Hg2ZnS3 (Cmc21), (010) surface, 3.5 Å film
functional: WC
calculated direct band gap: 1.416 eV

tetragonal ordered ZnS0.8Se0.2 (100) surface (#119), film thickness 7.7 Å
functional: HSE06
calculated direct band gap: 3.406 eV

trigonal Ca2MgO3 (11-20) surface (#164), film thickness 6.5 Å
functional: sX-LDA
calculated direct band gap: 3.426 eV

tetragonal AlCsTe2 (101) surface (#140), film thickness 13.9 Å
functional: HSE06
calculated direct band gap: 3.140 eV